Computed values

compound & space group & case & functional & remark & result \\
\hline
NiSi & Pnma & interstitial P diffusion, at rest P takes a site of Si and pushes that atom out & r2SCAN & not checked against measurements; the lowest interstitial has a host atom off its site, which may take a high barrier to reach; in the undisturbed crystal it would dissolve less, bind to vacancies much more strongly and perhaps move faster; reaching this path from the most stable site may cost more & migration barrier for diffusion in three dimensions (without zero-point energy) 1.88 eV; migration barrier for diffusion in three dimensions (with zero-point energy) 1.87 eV \\
NW & Pm-3m & interstitial C diffusion, on the way C takes a site of N and pushes that atom out & RPBE on rescaled r²SCAN geometries & not checked against measurements; a lower path may have been missed; reaching this path from the most stable site may cost more & migration barrier for diffusion in three dimensions (without zero-point energy) 5.23 eV; migration barrier for diffusion in three dimensions (with zero-point energy from r2SCAN) 5.22 eV \\
Ru & P6$_3$/mmc & interstitial Ar diffusion & r2SCAN & not checked against measurements; the small cell strains the interstitial, raising its energy; the small cell strains the saddle, raising its energy & migration barrier for diffusion in three dimensions (without zero-point energy) 1.02 eV; migration barrier for diffusion in three dimensions (with zero-point energy) 1.00 eV \\
CMo$_2$ & Pbcn & interstitial N diffusion, at rest N takes a site of C and pushes that atom out & r2SCAN & not checked against measurements; the lowest interstitial has a host atom off its site, which may take a high barrier to reach; in the undisturbed crystal it would dissolve less, bind to vacancies more strongly and perhaps move faster; reaching this path from the most stable site may cost more & migration barrier for diffusion in three dimensions (without zero-point energy) 2.43 eV; migration barrier for diffusion in three dimensions (with zero-point energy) 2.45 eV \\
TaN & P-6m2 & Cl migration by the interstitial mechanism, at rest Cl takes a site of N and pushes that atom out & RPBE on rescaled r²SCAN geometries & not checked against measurements; the small cell strains the interstitial, raising its energy; the small cell strains the saddle, raising its energy; a lower path may have been missed; reaching this path from the most stable site may cost more & migration barrier for diffusion in three dimensions (without zero-point energy) 4.21 eV; migration barrier for diffusion in three dimensions (with zero-point energy from r2SCAN) 4.19 eV \\
Ni2Al3 & P-3m1 & Ar migration by the interstitial mechanism & r²SCAN+rVV10 on rescaled r²SCAN geometries & not checked against measurements; reaching this path from the most stable site may cost more & migration barrier for diffusion in three dimensions (without zero-point energy) 3.25 eV; migration barrier for diffusion in three dimensions (with zero-point energy from r2SCAN) 3.23 eV \\
Mo3Si & Pm-3n & Br migration by the interstitial mechanism & r²SCAN+rVV10 on rescaled r²SCAN geometries & not checked against measurements; the small cell strains the interstitial, raising its energy; the small cell strains the saddle, raising its energy & migration barrier for diffusion in three dimensions (without zero-point energy) 0.13 eV; migration barrier for diffusion in three dimensions (with zero-point energy from r2SCAN) 0.12 eV \\
RhSi & Pnma & interstitial Br diffusion, at rest Br takes a site of Si and pushes that atom out & PBEsol on rescaled r²SCAN geometries & not checked against measurements; the lowest interstitial has a host atom off its site, which may take a high barrier to reach; the small cell strains the interstitial, raising its energy; the small cell strains the saddle, raising its energy; a lower path may have been missed & migration barrier for diffusion in three dimensions (without zero-point energy) 2.27 eV; migration barrier for diffusion in three dimensions (with zero-point energy from r2SCAN) 2.27 eV \\
B$_2$Hf & P6/mmm & interstitial Cl diffusion & RPBE on rescaled r²SCAN geometries & not checked against measurements & migration barrier for diffusion in three dimensions (without zero-point energy) 1.05 eV; migration barrier for diffusion in three dimensions (with zero-point energy from r2SCAN) 1.02 eV \\
Os & P6$_3$/mmc & interstitial N diffusion & r²SCAN+rVV10 on rescaled r²SCAN geometries & the same calculation in r2SCAN missed its lab check on diffusivities; reaching this path from the most stable site may cost more & migration barrier for diffusion in three dimensions (without zero-point energy) 1.71 eV; migration barrier for diffusion in three dimensions (with zero-point energy from r2SCAN) 1.66 eV \\
Ta & P4$_2$/mnm & interstitial C diffusion & RPBE on rescaled r²SCAN geometries & the same calculation in r2SCAN missed its lab check on diffusivities & migration barrier for diffusion in three dimensions (without zero-point energy) 0.98 eV; migration barrier for diffusion in three dimensions (with zero-point energy from r2SCAN) 0.96 eV \\
MoP & P-6m2 & interstitial N diffusion & RPBE on rescaled r²SCAN geometries & not checked against measurements & migration barrier for diffusion in three dimensions (without zero-point energy) 2.27 eV; migration barrier for diffusion in three dimensions (with zero-point energy from r2SCAN) 2.22 eV \\
C$_2$SiTi$_3$ & P6$_3$/mmc & interstitial H diffusion & PBEsol on rescaled r²SCAN geometries & not checked against measurements & migration barrier for diffusion in three dimensions (without zero-point energy) 1.26 eV; migration barrier for diffusion in three dimensions (with zero-point energy from r2SCAN) 1.42 eV \\
AlRh & Pm-3m & interstitial Br diffusion & r2SCAN & not checked against measurements; the small cell strains the interstitial, raising its energy; the small cell strains the saddle, raising its energy & migration barrier for diffusion in three dimensions (without zero-point energy) 0.70 eV; migration barrier for diffusion in three dimensions (with zero-point energy) 0.69 eV \\
Au & Fm-3m & interstitial F diffusion & r²SCAN+rVV10 on rescaled r²SCAN geometries & not checked against measurements & migration barrier for diffusion in three dimensions (without zero-point energy) 0.36 eV; migration barrier for diffusion in three dimensions (with zero-point energy from r2SCAN) 0.35 eV \\
OsAl & Pm-3m & He migration by the interstitial mechanism & r²SCAN+rVV10 on rescaled r²SCAN geometries & not checked against measurements & migration barrier for diffusion in three dimensions (without zero-point energy) 0.64 eV; migration barrier for diffusion in three dimensions (with zero-point energy from r2SCAN) 0.64 eV \\